According to PBE0-D3(BJ)//ωB97X-D3(BJ), gaseous TeO2F (name: fluorodioxotellurium) (remark: not checked against measurements) has an ionisation energy (vertical) of 11.04 eV, an IP_ad (cation rearranges during geometry optimization) of 9.98 eV, an EA (vertical) of 3.83 eV and an anion vertical electron detachment energy (VEDE) of 4.30 eV.
At the r²SCAN level, a vacancy–hydrogen defect pair (V(O)–Hᵢ) in bixbyite Y₂O₃ (charge state -1) (remark: such values missed their lab check) shows a defect-induced change in the 1s binding energy of one oxygen atom 4.5 Å from the center of the defect (initial-state model, relative to the perfect crystal) of -0.11 eV and a defect-induced change in the 1s binding energy of one oxygen atom 5.1 Å from the center of the defect (initial-state model, relative to the perfect crystal) of -0.32 eV.
At the r2SCAN-D4//ωB97X-D3(BJ) level, the gas-phase EI fragmentation AlH₂Br + e⁻ → [AlH₂]⁺ + Br + 2e⁻ (remark: not checked against measurements) shows a thermochemical threshold at 0 K of 11.67 eV.
According to ωB97M-V//ωB97X-D3(BJ), the gas-phase dissociative ionization e⁻ + HfF4(py) → HfF3(py) + F⁺ + 2 e⁻ (py: pyridine) (remark: not checked against measurements) has a thermochemical threshold at 0 K of 24.10 eV.
At the DD-r2SCAN level, tin at the zinc position (Sn(Zn)) in zinc blende ZnS (M_tot = 0 μ_B at q = +2, M_tot = 1 μ_B at q = +1) (remark: from an extrapolated curve; such barriers missed their lab check, and real ones can be far lower) shows a classical activation energy for electron capture at charge +2, from the CC diagram of 0.67 eV.
According to ωB97M-V/C-PCM//B3LYP-D4 with no outer waters, the conversion of aqueous [Ni(H₂O)₆]²⁺ to [Ni(HO₂)(H₂O)₅]⁺ by uptake of HO₂⁻ and loss of H₂O (ligand, in any protonation state: peroxide) (remark: the same calculation in ωB97M-V/SMD missed its lab check) has a decadic logarithm of the complexation constant at 25 °C of 17.9.
According to B2GP-PLYP-D3(BJ)//ωB97X-D3(BJ), gaseous Ti(OtBu)⁻ (triplet, anion of: (tert-butoxo)titanium) (remark: the singlet is spin-contaminated, so the true gap is probably about twice this) has a ΔE_elec(singlet − triplet) of 0.44 eV.
According to transition-state theory on HSE06-D3(BJ)//r2SCAN+rVV10, the reaction Ru(tmm)(CO)3 → Ru(tmm)(CO)2* + CO (Ru(tmm)(CO)3 = tricarbonyl(trimethylenemethane)ruthenium) at a full inhibitor layer of pivalic acid (bound by tBuCOOH + NH2* → C5H9O2* + NH3; 3.4 per nm²), less one molecule per cell, on a-Si₃N₄ slab terminated by NH₂ (4.3 nm⁻²) and NH (4.3 nm⁻²) (10 Pa gas pressure, 1.16 nm² cell) (remark: not checked against measurements; an unconfirmed saddle; its edge-sharing tetrahedra may be unusually reactive; one patch of a glass that a learned potential made; the slab has a lower form; with estimated vibrations) has a log k (base 10, k in s⁻¹) for the surface reaction from the adsorbed state at 250 °C of -14.2.
At the r²SCAN level, an undercoordinated As with one dangling bond, two bonds to Ga and one to Al near the interface of Al₂O₃-capped, As-terminated GaAs(001) (GaAs side of interface 2 with Al₂O₃ (lower GaAs(001) face, As-terminated), distance 1.0 Å) (remark: one site in one model; shallow levels aren't counted) shows a stable charge state q at EF = EV (GaAs) of 1 e and a stable charge state at the CBM of GaAs of -1 e.
According to rev-vdW-DF2, CH₃CH(CH₃)NH adsorbed on the Ni/Si-terminated NiSi(111) surface has a shortest N-Si distance (adsorbate N, surface Si) of 1.76 angstrom, a maximum C-C bond length within the adsorbate of 1.53 angstrom and a d_C–N of the adsorbed species of 1.48 angstrom.
According to transition-state theory on HSE06-D3(BJ)//r2SCAN+rVV10, HfCl4 adsorbed on a full inhibitor layer of pivalic acid (bound by tBuCOOH + OH* → C5H9O2* + H2O; 2.8 per nm²), less one molecule per cell, on a-SiO₂ (4.1 OH/nm²) (simulation cell cross-section 1.45 nm²) (remark: not checked against measurements; one patch of a glass that a learned potential made; the slab has a lower form; with estimated vibrations) has an Arrhenius activation energy of molecular desorption at 250 °C of 1.30 eV, a lg(k_des/s⁻¹), molecular desorption, T = 150 °C of 2.0, a lg(k_des/s⁻¹), molecular desorption, T = 250 °C of 5.0 and a lg(k_des/s⁻¹), molecular desorption, T = 350 °C of 7.0.
At the r2SCAN+rVV10 level, an O atom (bonded to H and C, and to Ti of the surface) of intact adsorbed CF3COOH on bare (100) face of TiN (adsorption density 0.86 nm⁻²) (remark: at best metastable, as a reacted form is lower) shows a d_O-H of 0.97 angstrom, a d_O-C of 1.51 angstrom, a bond length between adsorbate O and surface Ti of 2.18 angstrom and a vertical position with respect to the top non-H surface atom prior to adsorption of 2.0 angstrom.
At the optB88-vdW//rev-vdW-DF2 level, the reaction CuO(cod)* → Cu(cod)* + O* on Cu(111) (cod: 1,5-cyclooctadiene) (remark: this method puts whole depositions too far uphill) shows a ΔE_rxn (species adsorbed separately) of 0.15 eV.
According to HSE06-D3(BJ)//r2SCAN+rVV10, the reaction MoO2Cl2 → MoO2Cl* + Cl* at a full inhibitor layer of butanethiol (bound by BuSH + OH* → C4H9S* + H2O; 5.2 per nm²), less one molecule per cell, on a-InGaZnO₄ (6.9 OH/nm²) (simulation cell cross-section 1.16 nm²) (remark: not checked against measurements; one patch of a glass that a learned potential made; the slab has a lower form) has an energy of the adsorbed products relative to the separated reactants of -1.25 eV.
At the r2SCAN+rVV10 level, polar o-HfO₂ co-doped on the cation sublattice with La (12.5%) and Ta (12.5%) (cell and ions relaxed to zero stress, single Hf₂₄La₄Ta₄O₆₄ SQS cell) (remark: the polar phase is strongly distorted) shows an effective coordination number of oxygen of 3.0 and a mean O bond length of 2.115 angstrom.
At the scalar-relativistic CCSD(T) level, the O–Os pair (neutral atoms, isolated) (lowest-energy state found, zero impact parameter, as a function of c.m. collision energy) (remark: not checked against measurements) shows a minimum interatomic separation R_min in a collision at 300 eV of 0.679 angstrom, a minimum interatomic separation R_min in a collision at 1000 eV of 0.4825 angstrom and a minimum interatomic separation R_min in a collision at 3000 eV of 0.328 angstrom.